cubic Y<sub>2</sub>O<sub>3</sub>, Ni<sub>Y</sub>, at the Y site with 6 O neighbors (average distance 2.28 Å), spin moment 1 μB in the +2 charge state and 0 μB in the +1 charge state, with the +2 charge state in a metastable structure
functional: HSE06 hybrid DFT
remark: the same atoms are lower as another defect; the host also self-traps holes; such barriers missed their lab check, and real ones can be far lower
hole capture barrier E<sub>b</sub> (classical, CCD, initial charge state q = +1): 0.16 eV

the reaction TiCpCl3* + Si* → TiCpCl2* + SiCl* on Si/Ti-terminated Ti5Si3(0001)
functional: harmonic transition-state theory on r2SCAN+rVV10//rev-vdW-DF2
remark: the same calculation in rev-vdW-DF2 missed its lab check on barriers; run without spin, with rev-vdW-DF2's change with spin added; the program warned about an electronic state
common logarithm of the rate constant of the forward reaction in s⁻¹ per site, at 200 °C and unit coverages: -4.4
common logarithm of the rate constant of the forward reaction in s⁻¹ per site, at 300 °C and unit coverages: -1.5
common logarithm of the rate constant of the forward reaction in s⁻¹ per site, at 400 °C and unit coverages: 0.5

monolayer PtS2 on a polar monolayer of α-In2Se3-type Al2Te3, 2×2 on √3×√3 cells, rotated by 30°, the polar layer strained to fit, as the polar layer's dipole switches from away from PtS2 to toward it
functional: HSE06 on r2SCAN+rVV10 geometries
remark: not checked against measurements
change in conduction band offset (PtS<sub>2</sub> CBM minus polar-layer CBM): -1.484 eV
Δ[⟨φ⟩(PtS<sub>2</sub> atoms) − ⟨φ⟩(polar-layer atoms)]: 1.410 V

Si(111) with hydrogen termination, reaction SnCl2(g) + H* → SnHCl2* (insertion in a surface bond) at a surface Si atom, simulation cell of area 1.15 nm²
functional: transition-state theory on HSE06-D3(BJ)//r2SCAN+rVV10 with a ωB97M-V cluster correction
remark: not checked against measurements
decadic logarithm of the rate of passage over the barrier (s⁻¹ per empty site) starting from gas at 1 Torr and 400 °C: -6.8
decadic logarithm of the rate of passage over the barrier (s⁻¹ per empty site) starting from gas at 1 Torr and 600 °C: -4.9
decadic logarithm of the rate of passage over the barrier (s⁻¹ per empty site) starting from gas at 1 Torr and 800 °C: -3.6
decadic logarithm of the rate of passage over the barrier (s⁻¹ per empty site) starting from gas at 1 Torr and 1000 °C: -2.7
lg(k/s⁻¹) for passage over the barrier from the adsorbed state at 400 °C: 0.6
lg(k/s⁻¹) for passage over the barrier from the adsorbed state at 600 °C: 3.3

the product complex of the gas-phase ligand exchange IrH3F3 + AlH3 → IrH4F2 + AlH2F, quartet
functional: ωB97X-D3(BJ)
F–Al bond length for the shorter additional bond between the two reactants: 1.79 angstrom
F-Al Mayer bond index for the shorter of the additional bonds between the reactant fragments: 0.69
F···Al separation in the longer of the additional bonds joining the reactants: 1.80 angstrom
MBO(F–Al) for the longer additional inter-reactant bond: 0.68
Hirshfeld fragment charge (first reactant): -0.37 e
net spin population on the first reactant fragment: 1.83

hydroxylated (001) face of anatase-phase TiO<sub>2</sub> bearing 4.7 terminal OH groups per square nanometer, Cl atom (bonded to Si, and to Ti of the surface) of intact adsorbed SiH2Cl2, surface concentration Γ = 0.78 nm⁻²
functional: r2SCAN ΔSCF on r2SCAN+rVV10 geometries
remark: not checked against measurements; the real surface's full reconstruction is left out; partly dissociated, with a bond stretched by over 18%
Cl 2p3/2 binding energy shift relative to Cl bonded to Si in gas-phase SiH<sub>2</sub>Cl<sub>2</sub>: -2.30 eV
initial-state contribution to the chlorine 2p3/2 chemical shift from chlorine bonded to silicon in SiH<sub>2</sub>Cl<sub>2</sub> vapour: -0.30 eV
final-state component ΔE<sub>final</sub> of the Cl 2p3/2 shift from Cl bonded to Si in SiH<sub>2</sub>Cl<sub>2</sub> gas: -2.00 eV

the aqueous cleavage of the Al-N bond of Al(NH2)2(NH3)-NHAl(NH2)2(NH3) (a cluster model of AlN) by HF2⁻, 3 further explicit waters, etchant at 1 mol/L, a path on which the metal first binds the new group
functional: LC-ωPBE-D3(BJ)/SMD//B3LYP-D4
remark: this method missed its lab check; includes the metal's uptake of water; the metal may hold too few waters; forms with a further bridge, which can be much lower, were left out
Gibbs energy change ΔG for forming the prereaction complex from the separated reactants at 25 °C: -206.7 kJ mol⁻¹
ΔG of TS1 for Al-F bond formation at 25 °C with respect to the separate reactants: -173.4 kJ mol⁻¹
free energy at 25 °C of the intermediate with the bond unbroken and a new non-aqua ligand on the metal centre, relative to the isolated reactants: -209.0 kJ mol⁻¹
ΔG of TS2 vs. separated reactants (Al–N cleavage, 25 °C): -160.8 kJ mol⁻¹
Gibbs free energy of the product complex relative to the separated reactants at 25 °C: -224.4 kJ mol⁻¹

third transition structure of acid hydrolysis by H<sub>3</sub>O⁺ of the Si-O bond of SiF<sub>3</sub>-OSi(OH)<sub>3</sub> (SiO<sub>2</sub> cluster model) in water, 6 further explicit waters, etchant at 1 mol/L, associative path; at this point: Si-O breaks
functional: ωB97M-V/SMD//B3LYP-D4
WBI(Si–O_leaving): 0.26
intrinsic atomic orbital partial charge on the central silicon atom: 2.05 e
q<sub>IAO</sub>(leaving O): -0.88 e

α-cristobalite SiO<sub>2</sub>(101) with 4.9 NH<sub>2</sub> per 100 Å², etch step (*O)3Si(NH2) + HF(g) → (*O)2SiF(NH2) + *OH (HF breaking the Si-O back bond), in-plane cell area of 1.63 nm²
functional: HSE06-D3(BJ)//r2SCAN+rVV10 with a ωB97M-V cluster correction
remark: r2SCAN+rVV10 missed its lab check on barriers; a higher saddle may lie on the way; the saddle covers only a later part of the step; the saddle covers only part of the step; the surface is metastable, as it has a lower form
backward activation energy E<sub>a</sub>,b: 0.55 eV

a single Ru adatom at an A step (with a square microfacet), with Mn in every third site of its edge, of Ru(0001)
functional: transition-state theory on RPBE with PBEsol's prefactor
remark: the same calculation in r2SCAN+rVV10 missed its lab check on barriers; the added element's arrangement is assumed
terrace site-to-site jump frequency per path at 25 °C: 1.9 s⁻¹
terrace site-to-site jump frequency per path at 100 °C: 550 s⁻¹
terrace site-to-site jump frequency per path at 250 °C: 350000 s⁻¹
terrace site-to-site jump frequency per path at 400 °C: 1.3e+07 s⁻¹

outward diffusive transport of fluorine at the stepped (211)-oriented Rh surface, 1.4 fluorine atoms per square nanometer, reaching the best surface site from the best buried site no deeper than 2.15 Å
functional: r2SCAN+rVV10 + harmonic transition-state theory on rescaled rev-vdW-DF2 geometries and vibrations
remark: not checked against measurements; the slab may have a lower magnetic state; a host atom moved far off its site; the saddle leads to a state with a displaced host atom; almost no barrier, so only a formal rate
log₁₀(k/s⁻¹) at 200 °C: 12.6
log₁₀(k/s⁻¹) at 300 °C: 12.6
log₁₀(k/s⁻¹) at 400 °C: 12.7

reactant complex (RC) of the protolysis WO(OH)2Cl2(g) + H2O(g) → WO(OH)3Cl(g) + HCl(g), calculated as a singlet
functional: PW6B95-D3(BJ)//ωB97X-D3(BJ)
remark: not checked against measurements
enthalpy at 298 K with respect to the infinitely separated reactants: -48.1 kJ mol⁻¹

NF<sub>3</sub>(ads) on bare monoclinic-phase HfO<sub>2</sub>(001), intact molecule, surface coverage 0.95 nm^-2
functional: rev-vdW-DF2//r2SCAN+rVV10
remark: not checked against measurements; the surface is metastable, as it has a lower form; at best metastable, as a reacted form is lower in r2SCAN+rVV10
E<sub>ads</sub> (negative for stable adsorption): -0.33 eV

a Ge dangling bond (backed by two Si and one Ge) near the interface of SiO2 on relaxed Si0.5Ge0.5(001), 0.5 Å into the Si0.5Ge0.5 from interface 2, total charge 0, reaction: Ge-H + H′2 → Ge-H′ + HH′
functional: RPBE
remark: one path at one site in one model; the same calculation in HSE06 missed its lab check
ΔE‡ (forward): 1.92 eV
energy of the transition state relative to the final state: 1.91 eV
E<sub>FS</sub> − E<sub>IS</sub>: 0.00 eV

polar o-Hf<sub>0.5</sub>Zr<sub>0.5</sub>O<sub>2</sub> with 6.25% of the cations replaced by Er and 1.56% of the O sites left vacant as compensation, in-plane lattice fixed to the polar phase's (001) plane at 0% biaxial strain, most stable orientation of this phase, one Hf<sub>15</sub>Zr<sub>15</sub>Er<sub>2</sub>O<sub>63</sub> special quasirandom structure
functional: HSE06 on r2SCAN+rVV10 geometries
remark: not checked against measurements; 4f levels left out
computed VBM–CBM gap (counting any defect levels): 4.9 eV

W(NtBu)2(NMe2)2 adsorbed on bare GaN(10-10), intact molecule, surface coverage 0.55 nm^-2
functional: r2SCAN+rVV10
surface preparation energy (distortion to the adsorption geometry): 0.73 eV
adsorbate deformation energy: 2.70 eV
interaction energy between the distorted adsorbate and distorted surface: -7.57 eV
adsorption energy contribution from nonlocal vdW correlation: -1.19 eV

a-Al<sub>2</sub>O<sub>3</sub> functionalized with OH at 7.2 groups/nm², O atom (bonded to C and Hf, and to Al of the surface) of intact adsorbed Hf(OtBu)4, surface concentration Γ = 0.45 nm⁻²
functional: r2SCAN on r2SCAN+rVV10 geometries
remark: one small patch, and a learned potential made the glass; the surface is metastable, as it has a lower form; partly dissociated, with a bond stretched by over 18%; a bond of the surface opens
O Bader charge (ground state): -1.36 e
Bader charge on core-ionised O, counting the hole's positive charge: -0.79 e
number of electrons gained by the adsorbate on core-hole formation from Bader analysis, which overestimates the charge transfer: 0.13

pristine W(110), F atom (in F3W; bonded to W, and to W of the surface; one of 2 alike) of the adsorbed product of the step WF4* → WF3* + F* (earlier: WF6 dissociates at its bond to F, then the fragment gives F to the face), surface concentration Γ = 0.88 nm⁻²
functional: r2SCAN+rVV10
remark: the product may have lower forms
internuclear distance of the fluorine-tungsten bond: 2.01 angstrom
bond length between adsorbate F and surface W: 2.14 angstrom
z coordinate relative to the highest non-hydrogen atom of the slab without adsorbate: 2.2 angstrom

Nb<sub>2</sub>N in P-31m, Rh<sub>i</sub>
functional: r2SCAN meta-GGA
remark: not checked against measurements; a lower, disordered structure isn't counted
Rh defect formation energy (reference: elemental bulk Rh): 5.13 eV

surface obtained by adding 14.5 Cl atoms per nm² to bare Al(111), recoil ejection of Cl from the surface, kick along the outward normal to the Cl atom, which has 1 Cl-Al bond to the surface and is outermost, 0.83 nm² cell at 0 K, one trajectory after a recoil of 4.307 eV, the departing fragment being the kicked atoms with any ligands that hung on them, less any that have broken away
functional: r2SCAN molecular dynamics
μ of the departing fragment within its integration spheres at 10.69 fs: 0.00 Bohr magnetons
μ of the departing fragment within its integration spheres at 23.99 fs: 0.00 Bohr magnetons
μ of the departing fragment within its integration spheres at 41.52 fs: 0.00 Bohr magnetons
μ of the departing fragment within its integration spheres at 165.02 fs: 0.00 Bohr magnetons
μ of the departing fragment within its integration spheres at 212.95 fs: 0.00 Bohr magnetons
μ of the departing fragment within its integration spheres at 229.14 fs: 0.00 Bohr magnetons

Ag in Fm-3m, substitutional In-Ni pair (both on Ag sites), 5.03 Å pair in a 108-site cell, parent sites 5.03 Å apart, 2 host atoms common to both first shells
functional: r2SCAN meta-GGA
change in total relaxation volume on association of the two defects: 0.6 Å³
maximum host-atom displacement: 0.08 angstrom
partial charge on indium from Bader analysis: 0.47 e
closest In-Ag contact: 2.92 angstrom
In off-site displacement: 0.02 angstrom
partial charge on nickel from Bader analysis: 0.06 e

IrO(CH<sub>2</sub>CHCHCH<sub>2</sub>)(a) → Ir(CH<sub>2</sub>CHCHCH<sub>2</sub>)(a) + O(a) on the Ir(211) facet
functional: harmonic transition-state theory on rev-vdW-DF2
remark: this method missed its lab check on barriers
base-10 logarithm of the forward reaction rate constant in s⁻¹ at 200 °C: 7.6
base-10 logarithm of the forward reaction rate constant in s⁻¹ at 300 °C: 8.6
base-10 logarithm of the forward reaction rate constant in s⁻¹ at 400 °C: 9.3
log10 of the backward rate constant in site⁻¹ s⁻¹ at 300 °C and unit coverages: 2.6

CoH(PF<sub>3</sub>)<sub>3</sub> on the Co/Si-terminated (110) surface of CoSi<sub>2</sub>
functional: rev-vdW-DF2
r(Co–H) within the adsorbate: 1.58 angstrom

Ga replacing As near the interface between a HfO<sub>2</sub> overlayer and GaAs(110), d = 1.1 Å from interface 1 on the GaAs side, upper GaAs (110) face contacting HfO<sub>2</sub>, 3×Ga + 1×Hf coordination
functional: HSE06 hybrid DFT
remark: one site in one model; this method missed its lab check
effective correlation energy U for defect charge q = +1: 0.08 eV

Ru(EtCp)2 adsorbed on hydroxylated wurtzite ZnO(0001), with 5.6 bridging OH per nm², intact molecule, surface coverage 0.92 nm^-2
functional: rev-vdW-DF2//r2SCAN+rVV10
remark: not checked against measurements; the slab has an unscreened polarization field
E<sub>ads</sub> (negative for stable adsorption): -0.86 eV

zinc-blende GaAs in F-43m, B on Ga's site next to a vacancy of As, charge 0, spin 1/2, about Cs symmetry, nucleus: As with 4 Ga at 2.45 to 2.46 Å, 5.87 Å from the atom with the most spin
functional: DD-PBE0 on HSE06 geometries
remark: this charge is never the stable one; the isotropic part lacks core polarization
⁷⁵As isotropic hyperfine coupling constant a<sub>iso</sub>: 79.5 MHz
axial hyperfine interaction parameter b for ⁷⁵As (where A∥ = a + 2b): 6.37 MHz

amorphous Ga2O3, Ga atom (with a share of the trapped electrons; neighbours O at 1.93, 1.96, 1.98 and 1.98 Å; nearest metal Ga at 2.53 Å; 1.55 Å from the defect) at an O vacancy (charge 0; the missing O was bonded to 3 Ga; nearest metals Ga at 1.4 Å, Ga at 1.5 Å, Ga at 2.3 Å, Ga at 3.3 Å and Ga at 3.3 Å)
functional: LAK ΔSCF on r2SCAN geometries
remark: not checked against measurements; a learned potential made the glass
ΔBE(Ga 2p) relative to the Ga mean in the defect-free film: -0.32 eV

RuSi in Pm-3m, under uniaxial strain perpendicular to (100), in-plane lattice parameters fixed
functional: r2SCAN meta-GGA
remark: run without spin, though a magnetic state lies lower at the highest stress; past the first instability in r2SCAN
volume strain ε<sub>V</sub> in tension at ε = 48%: 48.0 %
volume strain ε<sub>V</sub> in tension at ε = 51%: 51.0 %

cubic Sc2O3 in Ia-3, interstitial Pd, in the lowest form on its migration path
functional: GGA-PBEsol
remark: a rival form or path lies close; not checked against measurements
relaxation volume of the defect with charge 0: 13.9 Å³

monoclinic ZrO<sub>2</sub> in P2<sub>1</sub>/c, Ge<sub>Zr</sub>–Ga<sub>Zr</sub> complex, charge 0, spin 1/2, about C1 symmetry, nucleus: Ge with 6 O at 1.87 to 2.00 Å, part of the defect, 1.88 Å from the atom with the most spin
functional: r2SCAN on HSE06 geometries
remark: a lower, rearranged state exists
e²qQ/h of ⁷³Ge: -10.8 MHz
spin-up minus spin-down electron count in the atom's Voronoi cell: -0.008 electrons

amorphous In-Ga-Zn oxide (In:Ga:Zn = 1:2:1), Zn atom (bonded to 4 O; 2.40 Å from the defect) at interstitial H (charge -1; as a hydroxyl; nearest metals Zn at 2.3 Å, Zn at 2.4 Å, Zn at 2.6 Å, Ga at 2.8 Å and Ga at 3.5 Å)
functional: HSE06 on r2SCAN geometries
remark: such values missed their lab check; a learned potential made the glass; metals trap two of the electrons, and in HSE06 such forms are almost never as stable as charge +1; includes a lasting rearrangement of the glass; the sign means little, as η is near 1
⁶⁷Zn C_Q: -21.4 MHz

HfZrO4 in Pc, Rh on Hf's site, polar orthorhombic phase, Hf and Zr in alternate (001) planes, charge -2, spin 1/2, about C1 symmetry, nucleus: O with 1 Hf at 2.03 Å and 2 Zr at 2.03 to 2.12 Å, 2.83 Å from the atom with the most spin
functional: r2SCAN on HSE06 geometries
remark: in a test radical the isotropic part was over 25% off the all-electron value
a<sub>iso</sub>(¹⁷O): -12.1 MHz
anisotropic ¹⁷O hyperfine coupling constant b (A∥ = a + 2b): -1.76 MHz